First-principles data

formula & case & method & remark & ratio of the proton's diffusivity to the deuteron's (at 100 °C) & ratio of the proton's diffusivity to the deuteron's (at 200 °C) & ratio of the proton's diffusivity to the deuteron's (at 300 °C) & ratio of the proton's diffusivity to the deuteron's (at 400 °C) \\
\hline
H at an interstitial site in amorphous InGaZnO$_{4}$ formed by cooling at 270 K/ps & realization no. 3 of the 168-atom cell & r2SCAN + transition-state theory & a learned potential made the glass; not checked against measurements & 1.2 & 1.2 & 1.2 & 1.2 \\